Q: What does r2SCAN give for a complex of a Ca-for-Ga substitution and the O vacancy in β-Ga$_{2}$O$_{3}$ (O site: 3-fold Ga coordination, mean distance 1.91 Å, Ga site: 6-fold O coordination, mean distance 2.00 Å, net moment 1 μB (q = 0) and 0 μB (q = -1), metastable geometry for q = -1) (remark: one charge is never the lowest (negative U); this method missed its lab check)?
A: The trap level E$_{t}$ − E$_{v}$ (0/-1) is 2.31 eV and the trap depth E$_{c}$ − E$_{t}$ (0/-1) is 0.71 eV.